{"compound": "aqueous Si–O hydrolysis (cluster: Si(OSiH3)3-OH, model for: SiO2, reagent: H2O, assisting species: NH3)", "system": "3 additional explicit water molecules, 1 M etchant, associative mechanism", "method": "r2SCAN-D4/SMD//B3LYP-D4", "remark": "this method missed its lab check; the change with temperature is unreliable", "log10 of the Eyring rate per bond in s⁻¹ (80 °C, 1 mol/L of etchant)": 2.7}
{"compound": "breaking of the Ge-O bond in a cluster model of GeO2, Ge(OH)3-OGe(OH)3, on reaction with H3PO4 in the aqueous phase", "system": "6 additional explicit water molecules, 1 M etchant, associative mechanism", "method": "r2SCAN-D4/SMD//B3LYP-D4", "remark": "this method missed its lab check; the change with temperature is unreliable; B3LYP-D4 and ωB97M-V disagree, so the saddle may be misplaced", "log10 of the Eyring rate per bond in s⁻¹ (80 °C, 1 mol/L of etchant)": 5.9, "log10 of the Eyring rate per bond in s⁻¹ (160 °C, 1 mol/L of etchant)": 4.7}
{"compound": "H3O⁺-mediated acid hydrolysis of Si(OH)3-H at the silicon–hydrogen bond in aqueous media", "system": "3 additional explicit water molecules, 1 M etchant, associative mechanism", "method": "DLPNO-CCSD(T)/CBS//B3LYP-D4 plus ωB97M-V/SMD solvation", "remark": "this method missed its lab check; the change with temperature is unreliable; probably too high, as the hydronium must stay beside the bond", "log10 of the Eyring rate per bond in s⁻¹ (80 °C, 1 mol/L of etchant)": -7.6, "log10 of the Eyring rate per bond in s⁻¹ (160 °C, 1 mol/L of etchant)": -5.5}
{"compound": "aqueous cleavage of the Si-N bond of Si(OSi(OH)3)(OH)2-NHSiH3 (a cluster model of nitride with silica on it) by H2PO4⁻", "system": "3 additional explicit water molecules, 1 M etchant, associative mechanism", "method": "PBE0-D3(BJ)/SMD//B3LYP-D4", "remark": "this method missed its lab check; the change with temperature is unreliable; ωB97M-V's Si-N barriers are far below those from measured etch rates", "log10 of the Eyring rate per bond in s⁻¹ (80 °C, 1 mol/L of etchant)": 5.6, "log10 of the Eyring rate per bond in s⁻¹ (160 °C, 1 mol/L of etchant)": 5.1}
{"compound": "aqueous reaction Si(NH2)3-NH2 + OH⁻ (Si–N scission, SiN_x cluster model)", "system": "1 extra explicit H2O, 1 M etchant, associative mechanism", "method": "LC-ωPBE-D3(BJ)/SMD//B3LYP-D4", "remark": "this method missed its lab check; the change with temperature is unreliable; with so few waters the barrier may be far off; ωB97M-V's Si-N barriers are far below those from measured etch rates", "log10 of the Eyring rate per bond in s⁻¹ (80 °C, 1 mol/L of etchant)": 1.3}
{"compound": "breaking of the germanium–germanium bond in Ge(GeH3)2(OH)-GeH3 (a molecular model of germanium) by the HF2⁻ anion with the NH4⁺ cation in water", "system": "extra explicit H2O: 3, etchant: 1 mol/L, preassociated, pathway: direct, no adduct", "method": "ωB97M-V/C-PCM//B3LYP-D4", "remark": "this method missed its lab check; the change with temperature is unreliable; ωB97M-V's barriers for Ge and SiGe are far above those from measured etch rates", "log10 of the Eyring rate per bond in s⁻¹ (80 °C, 1 mol/L of preassociated etchant)": -9.5}
{"compound": "NH2O⁻-induced splitting of GeH2(OH)-SiH3 (SiGe model cluster) at its Ge–Si bond under aqueous conditions", "system": "3 additional explicit water molecules, 1 M etchant, associative mechanism", "method": "PBE0-D3(BJ)/SMD//B3LYP-D4", "remark": "this method missed its lab check; the change with temperature is unreliable; ωB97M-V's barriers for Ge and SiGe are far above those from measured etch rates", "log10 of the Eyring rate per bond in s⁻¹ (80 °C, 1 mol/L of etchant)": -1.2}
{"compound": "neutral Zr–O bond hydrolysis in Zr(OH)3–OZr(OH)3 (ZrO2 cluster model) in water", "system": "microsolvated by 2 additional waters, hydrolysis in pure water", "method": "PBE0-D3(BJ)/SMD//B3LYP-D4", "remark": "this method missed its lab check; the change with temperature is unreliable; rough, as its top isn't a saddle; the metal has fewer neighbors than in many solids, so may react far more easily than its film; the metal may hold too few waters; ωB97M-V's barriers on metals are below measured ones; forms with a further bridge, which can be much lower, were left out", "log10 of the Eyring rate per bond in s⁻¹ (80 °C, in pure water)": 6.5, "log10 of the Eyring rate per bond in s⁻¹ (160 °C, in pure water)": 7.6}
{"compound": "the aqueous cleavage of the Ge-Ge bond of Ge(GeH3)(OH)2-GeH3 (a cluster model of germanium) by F⁻", "system": "6 further explicit waters, etchant at 1 mol/L, associative path", "method": "ωB97M-V/C-PCM//B3LYP-D4", "remark": "this method missed its lab check; the change with temperature is unreliable; ωB97M-V's barriers for Ge and SiGe are far above those from measured etch rates", "log10 of the Eyring rate per bond in s⁻¹ (80 °C, 1 mol/L of etchant)": -3.2}
{"compound": "OH⁻-induced splitting of Si(OH)2F-GeH3 (SiGe model cluster) at its Si–Ge bond under aqueous conditions", "system": "3 additional explicit water molecules, 1 M etchant, associative mechanism", "method": "ωB97M-V/C-PCM//B3LYP-D4", "remark": "this method missed its lab check; the change with temperature is unreliable; ωB97M-V's barriers for Ge and SiGe are far above those from measured etch rates", "log10 of the Eyring rate per bond in s⁻¹ (80 °C, 1 mol/L of etchant)": 6.4}
{"compound": "aqueous reaction SiF3-N(SiH3)2 + HF2⁻ (Si–N scission, SiN_x cluster model)", "system": "6 additional explicit water molecules, 1 M etchant, associative mechanism", "method": "r2SCAN-D4/SMD//B3LYP-D4", "remark": "this method missed its lab check; the change with temperature is unreliable; rough, as its top isn't a saddle; ωB97M-V's Si-N barriers are far below those from measured etch rates", "log10 of the Eyring rate per bond in s⁻¹ (80 °C, 1 mol/L of etchant)": 5.6}
{"compound": "OH⁻-induced splitting of SiF3-OSiH3 (SiO2 model cluster) at its Si–O bond under aqueous conditions", "system": "2 additional explicit water molecules, 1 M etchant, associative mechanism", "method": "ωB97M-V/C-PCM//B3LYP-D4", "remark": "this method missed its lab check; the change with temperature is unreliable", "log10 of the Eyring rate per bond in s⁻¹ (80 °C, 1 mol/L of etchant)": 1.6}
{"compound": "HF2⁻-induced splitting of SiF3-OSiH3 (SiO2 model cluster) at its Si–O bond under aqueous conditions", "system": "2 additional explicit water molecules, 1 M etchant, associative mechanism", "method": "r2SCAN-D4/SMD//B3LYP-D4", "remark": "this method missed its lab check; the change with temperature is unreliable; rough, as its top isn't a saddle", "log10 of the Eyring rate per bond in s⁻¹ (80 °C, 1 mol/L of etchant)": 8.0}
{"compound": "Si–O bond-breaking step in the wet etching of SiO2 (modeled by the SiF3-OSiH3 cluster) by CH3COOH(aq)", "system": "3 additional explicit water molecules, 1 M etchant, associative mechanism", "method": "PBE0-D3(BJ)/SMD//B3LYP-D4", "remark": "this method missed its lab check; the change with temperature is unreliable", "log10 of the Eyring rate per bond in s⁻¹ (80 °C, 1 mol/L of etchant)": 2.7}
{"compound": "the aqueous cleavage of the Hf-O bond of Hf(OH)3-OHf(OH)3 (a cluster model of HfO2) by H2O2 (keeping its O-O bond)", "system": "3 further explicit waters, etchant at 1 mol/L, a path on which the metal first binds the new group", "method": "LC-ωPBE-D3(BJ)/SMD//B3LYP-D4", "remark": "this method missed its lab check; the change with temperature is unreliable; the metal has fewer neighbors than in many solids, so may react far more easily than its film; the metal may hold too few waters; ωB97M-V's barriers on metals are below measured ones; forms with a further bridge, which can be much lower, were left out", "log10 of the Eyring rate per bond in s⁻¹ (80 °C, 1 mol/L of etchant)": 4.2}
{"compound": "aqueous oxidation of the Si-Si bond of SiF3-SiH2PH2 (a cluster model of phosphorus-doped silicon) by H2O2", "system": "stepwise oxidative pathway, 1 M etchant, 3 added explicit waters", "method": "LC-ωPBE-D3(BJ)/SMD//B3LYP-D4", "remark": "this method missed its lab check; the change with temperature is unreliable", "log10 of the Eyring rate per bond in s⁻¹ (80 °C, 1 mol/L of etchant)": 0.2}
{"compound": "breaking of the Sn-O bond by aqueous F⁻ in tin silicate modeled as the cluster Sn(OH)3-OSi(OH)3", "system": "3 extra explicit H2O, [etchant] = 1 M, incoming ligand coordinates to the metal first", "method": "LC-ωPBE-D3(BJ)/SMD//B3LYP-D4", "remark": "this method missed its lab check; the change with temperature is unreliable; the metal has fewer neighbors than in many solids, so may react far more easily than its film; the metal may hold too few waters; ωB97M-V's barriers on metals are below measured ones; forms with a further bridge, which can be much lower, were left out", "log10 of the Eyring rate per bond in s⁻¹ (80 °C, 1 mol/L of etchant)": 6.4}
{"compound": "Si–O bond-breaking step in the wet etching of SiO2 (modeled by the SiF3-OSi(OH)3 cluster) by CH3COOH(aq)", "system": "3 additional explicit water molecules, 1 M etchant, associative mechanism", "method": "LC-ωPBE-D3(BJ)/SMD//B3LYP-D4", "remark": "this method missed its lab check; the change with temperature is unreliable", "log10 of the Eyring rate per bond in s⁻¹ (80 °C, 1 mol/L of etchant)": 3.7}
{"compound": "aqueous cleavage of the Ge-Ge bond of GeH-Ge at a corner of a ten-atom cage cut from germanium and capped with H, as on a (111) face (a cluster model of germanium) by F⁻", "system": "direct reaction in 1 M etchant without forming an adduct, 3 extra explicit solvent waters", "method": "r2SCAN-D4/SMD//B3LYP-D4", "remark": "this method missed its lab check; the change with temperature is unreliable; ωB97M-V's barriers for Ge and SiGe are far above those from measured etch rates", "log10 of the Eyring rate per bond in s⁻¹ (80 °C, 1 mol/L of etchant)": -10.6}
{"compound": "aqueous Ge–Si hydrolysis (cluster: GeH(SiH3)(OH)-SiH3, model for: SiGe, reagent: H2O, assisting species: H3PO4)", "system": "direct reaction in 1 M etchant without forming an adduct, 3 extra explicit solvent waters", "method": "r2SCAN-D4/SMD//B3LYP-D4", "remark": "this method missed its lab check; the change with temperature is unreliable; ωB97M-V's barriers for Ge and SiGe are far above those from measured etch rates", "log10 of the Eyring rate per bond in s⁻¹ (80 °C, 1 mol/L of etchant)": -12.6, "log10 of the Eyring rate per bond in s⁻¹ (160 °C, 1 mol/L of etchant)": -9.8}
{"compound": "aqueous cleavage of the Sn-O bond of Sn(OH)3-OSn(OH)2CH3 (a cluster model of a tin-oxo resist) by H2O2 (keeping its O-O bond)", "system": "3 extra explicit H2O, [etchant] = 1 M, incoming ligand coordinates to the metal first", "method": "PBE0-D3(BJ)/SMD//B3LYP-D4", "remark": "this method missed its lab check; the metal has fewer neighbors than in many solids, so may react far more easily than its film; the metal may hold too few waters; ωB97M-V's barriers on metals are below measured ones; forms with a further bridge, which can be much lower, were left out", "log10 of the Eyring rate per bond in s⁻¹ (25 °C, 1 mol/L of etchant)": 5.2}
{"compound": "aqueous-phase Si–N bond breaking by HF in silicon nitride modeled by the Si(NH2)2(OH)-NHSiH3 cluster", "system": "6 additional explicit water molecules, 1 M etchant, associative mechanism", "method": "PBE0-D3(BJ)/SMD//B3LYP-D4", "remark": "this method missed its lab check; the change with temperature is unreliable; probably overstates the barrier, as another protonated group would leave first; ωB97M-V's Si-N barriers are far below those from measured etch rates", "log10 of the Eyring rate per bond in s⁻¹ (80 °C, 1 mol/L of etchant)": 6.7}
{"compound": "aqueous cleavage of the Si-O bond of Si(OH)-O at a corner of the cube Si8O12, whose other corners bear H (a cluster model of SiO2) by HF2⁻", "system": "3 additional explicit water molecules, 1 M etchant, associative mechanism", "method": "LC-ωPBE-D3(BJ)/SMD//B3LYP-D4", "remark": "this method missed its lab check; the change with temperature is unreliable", "log10 of the Eyring rate per bond in s⁻¹ (80 °C, 1 mol/L of etchant)": 2.4}
{"compound": "wet-etch step in which aqueous H3PO4 breaks the Ge-O bond of GeH(GeH3)2-OH (a cluster representing germanium)", "system": "3 additional explicit water molecules, 1 M etchant, associative mechanism", "method": "LC-ωPBE-D3(BJ)/SMD//B3LYP-D4", "remark": "this method missed its lab check; the change with temperature is unreliable; rough, as its top isn't a saddle", "log10 of the Eyring rate per bond in s⁻¹ (80 °C, 1 mol/L of etchant)": 4.3, "log10 of the Eyring rate per bond in s⁻¹ (160 °C, 1 mol/L of etchant)": 4.1}
{"compound": "HF2⁻-induced splitting of Si(OH)2F-OSiH3 (SiO2 model cluster) at its Si–O bond under aqueous conditions", "system": "1 extra explicit H2O, 1 M etchant, associative mechanism", "method": "LC-ωPBE-D3(BJ)/SMD//B3LYP-D4", "remark": "this method missed its lab check; the change with temperature is unreliable; with so few waters the barrier may be far off", "log10 of the Eyring rate per bond in s⁻¹ (80 °C, 1 mol/L of etchant)": 5.5}
{"compound": "H2PO4⁻-induced splitting of Si(CH3)3-NHSiH3 (SiCN model cluster) at its Si–N bond under aqueous conditions", "system": "direct reaction in 1 M etchant without forming an adduct, 3 extra explicit solvent waters", "method": "LC-ωPBE-D3(BJ)/SMD//B3LYP-D4", "remark": "this method missed its lab check; the change with temperature is unreliable; ωB97M-V's Si-N barriers are far below those from measured etch rates", "log10 of the Eyring rate per bond in s⁻¹ (80 °C, 1 mol/L of etchant)": -1.0, "log10 of the Eyring rate per bond in s⁻¹ (160 °C, 1 mol/L of etchant)": -0.2}
{"compound": "the aqueous cleavage of the Si-N bond of Si(OH)3-N(CH3)SiH3 (a cluster model of SiCN) by water (helped by H3PO4)", "system": "3 further explicit waters, etchant at 1 mol/L, associative path", "method": "LC-ωPBE-D3(BJ)/SMD//B3LYP-D4", "remark": "this method missed its lab check; the change with temperature is unreliable; another of the molecules may react from a side branch more easily; ωB97M-V's Si-N barriers are far below those from measured etch rates", "log10 of the Eyring rate per bond in s⁻¹ (80 °C, 1 mol/L of etchant)": 6.2, "log10 of the Eyring rate per bond in s⁻¹ (160 °C, 1 mol/L of etchant)": 5.4}
{"compound": "aqueous cleavage of the Zn-O bond of Zn(OH)(H2O)2-OZn(OH)(H2O)2 (a cluster model of an oxide of In, Ga, Zn or Sn, such as IGZO or ITO) by H2O2 (keeping its O-O bond)", "system": "3 extra explicit H2O, [etchant] = 1 M, incoming ligand coordinates to the metal first", "method": "ωB97M-V/C-PCM//B3LYP-D4", "remark": "this method missed its lab check; the change with temperature is unreliable; the metal has fewer neighbors than in many solids, so may react far more easily than its film; the metal may hold too few waters; ωB97M-V's barriers on metals are below measured ones; forms with a further bridge, which can be much lower, were left out", "log10 of the Eyring rate per bond in s⁻¹ (80 °C, 1 mol/L of etchant)": 8.1}
{"compound": "the aqueous cleavage of the Zr-N bond of Zr(OH)3-NHZr(OH)3 (a cluster model of the oxidised surface of a nitride of Zr) by HF with H3O⁺", "system": "3 further explicit waters, etchant at 1 mol/L, its parts already together, a path on which the metal first binds the new group", "method": "ωB97M-V/C-PCM//B3LYP-D4", "remark": "this method missed its lab check; the change with temperature is unreliable; the metal has fewer neighbors than in many solids, so may react far more easily than its film; the metal may hold too few waters; ωB97M-V's barriers on metals are below measured ones; forms with a further bridge, which can be much lower, were left out", "log10 of the Eyring rate per bond in s⁻¹ (80 °C, 1 mol/L of preassociated etchant)": 4.4}
{"compound": "aqueous cleavage of the Si-O bond of Si-OH at a corner of the cage Si4O6, whose other corners bear H (a cluster model of SiO2) by water (helped by H3PO4)", "system": "3 additional explicit water molecules, 1 M etchant, associative mechanism", "method": "ωB97M-V/C-PCM//B3LYP-D4", "remark": "this method missed its lab check; the change with temperature is unreliable; a structure keeps a stray imaginary mode", "log10 of the Eyring rate per bond in s⁻¹ (80 °C, 1 mol/L of etchant)": 1.3, "log10 of the Eyring rate per bond in s⁻¹ (160 °C, 1 mol/L of etchant)": 1.4}
{"compound": "HF/HCl-induced Si–N scission in Si(CH3)2(NH2)-NHSiH3 (a cluster mimicking SiCN) in aqueous medium", "system": "associative mechanism, 3 additional explicit waters, preformed etchant complex at 1 mol/L", "method": "PBE0-D3(BJ)/SMD//B3LYP-D4", "remark": "this method missed its lab check; the change with temperature is unreliable; ωB97M-V's Si-N barriers are far below those from measured etch rates", "log10 of the Eyring rate per bond in s⁻¹ (80 °C, 1 mol/L of preassociated etchant)": 6.6}
{"compound": "oxidative attack of ClO⁻ on the Si–Si bond of the Si(SiH3)3–SiH3 cluster model of Si in water", "system": "stepwise oxidative pathway, 1 M etchant, 3 added explicit waters", "method": "LC-ωPBE-D3(BJ)/SMD//B3LYP-D4", "remark": "this method missed its lab check; the change with temperature is unreliable; only the oxidant's O transfer was searched, and its Cl transfer may be much faster", "log10 of the Eyring rate per bond in s⁻¹ (80 °C, 1 mol/L of etchant)": 0.3}